Computed values

gaseous SnH(NMe2)2, name: bis(dimethylamido)hydridotin by binary-encounter-Bethe (BEB) theory on Hartree-Fock orbitals with an ωB97M-V threshold (remark: not checked against measurements; its ionization threshold is unsure) → Maxwellian-averaged ionization rate coefficient at an electron temperature of 2 eV 9.5e-16 m³/s, Maxwellian-averaged ionization rate coefficient at an electron temperature of 3 eV 5.6e-15 m³/s, Maxwellian-averaged ionization rate coefficient at an electron temperature of 5 eV 3e-14 m³/s, Maxwellian-averaged ionization rate coefficient at an electron temperature of 10 eV 1.4e-13 m³/s
gaseous SiEt(NMe2)3, name: tris(dimethylamino)(ethyl)silane by binary-encounter-Bethe (BEB) theory on Hartree-Fock orbitals with an ωB97M-V threshold (remark: not checked against measurements) → Maxwellian-averaged ionization rate coefficient at an electron temperature of 2 eV 9e-16 m³/s, Maxwellian-averaged ionization rate coefficient at an electron temperature of 3 eV 6.2e-15 m³/s, Maxwellian-averaged ionization rate coefficient at an electron temperature of 5 eV 3.9e-14 m³/s, Maxwellian-averaged ionization rate coefficient at an electron temperature of 10 eV 2.1e-13 m³/s
gaseous FeH2(CO)4, name: tetracarbonyldihydridoiron by binary-encounter-Bethe (BEB) theory on Hartree-Fock orbitals with an ωB97M-V threshold (remark: not checked against measurements; Hartree-Fock's electronic state may differ from DFT's) → Maxwellian-averaged ionization rate coefficient at an electron temperature of 2 eV 2.2e-16 m³/s, Maxwellian-averaged ionization rate coefficient at an electron temperature of 3 eV 1.7e-15 m³/s, Maxwellian-averaged ionization rate coefficient at an electron temperature of 5 eV 1.2e-14 m³/s, Maxwellian-averaged ionization rate coefficient at an electron temperature of 10 eV 7e-14 m³/s
gaseous BrF2, name: bromine difluoride by binary-encounter-Bethe (BEB) theory on Hartree-Fock orbitals with an ωB97M-V threshold (remark: not checked against measurements) → Maxwellian-averaged ionization rate coefficient at an electron temperature of 2 eV 2.7e-17 m³/s, Maxwellian-averaged ionization rate coefficient at an electron temperature of 3 eV 3.5e-16 m³/s, Maxwellian-averaged ionization rate coefficient at an electron temperature of 5 eV 3.4e-15 m³/s, Maxwellian-averaged ionization rate coefficient at an electron temperature of 10 eV 2.4e-14 m³/s
gaseous ReO2Cl3, name: trichlorodioxorhenium by binary-encounter-Bethe (BEB) theory on Hartree-Fock orbitals with an ωB97M-V threshold (remark: not checked against measurements; Hartree-Fock's electronic state may differ from DFT's) → Maxwellian-averaged ionization rate coefficient at an electron temperature of 2 eV 1.5e-16 m³/s, Maxwellian-averaged ionization rate coefficient at an electron temperature of 3 eV 1.7e-15 m³/s, Maxwellian-averaged ionization rate coefficient at an electron temperature of 5 eV 1.4e-14 m³/s, Maxwellian-averaged ionization rate coefficient at an electron temperature of 10 eV 8.5e-14 m³/s
gaseous B(vinyl), name: vinylboron by binary-encounter-Bethe (BEB) theory on Hartree-Fock orbitals with an ωB97M-V threshold (remark: not checked against measurements) → Maxwellian-averaged ionization rate coefficient at an electron temperature of 2 eV 3.9e-16 m³/s, Maxwellian-averaged ionization rate coefficient at an electron temperature of 3 eV 2.4e-15 m³/s, Maxwellian-averaged ionization rate coefficient at an electron temperature of 5 eV 1.3e-14 m³/s, Maxwellian-averaged ionization rate coefficient at an electron temperature of 10 eV 5.6e-14 m³/s
gaseous VI3, name: vanadium triiodide by binary-encounter-Bethe (BEB) theory on Hartree-Fock orbitals with an ωB97M-V threshold (remark: not checked against measurements; its ionization threshold is unsure; Hartree-Fock's electronic state may differ from DFT's) → Maxwellian-averaged ionization rate coefficient at an electron temperature of 2 eV 8.2e-16 m³/s, Maxwellian-averaged ionization rate coefficient at an electron temperature of 3 eV 6.2e-15 m³/s, Maxwellian-averaged ionization rate coefficient at an electron temperature of 5 eV 3.6e-14 m³/s, Maxwellian-averaged ionization rate coefficient at an electron temperature of 10 eV 1.6e-13 m³/s
gaseous In(OMe), name: methoxoindium by binary-encounter-Bethe (BEB) theory on Hartree-Fock orbitals with an ωB97M-V threshold (remark: not checked against measurements) → Maxwellian-averaged ionization rate coefficient at an electron temperature of 2 eV 4e-16 m³/s, Maxwellian-averaged ionization rate coefficient at an electron temperature of 3 eV 2.6e-15 m³/s, Maxwellian-averaged ionization rate coefficient at an electron temperature of 5 eV 1.4e-14 m³/s, Maxwellian-averaged ionization rate coefficient at an electron temperature of 10 eV 6.4e-14 m³/s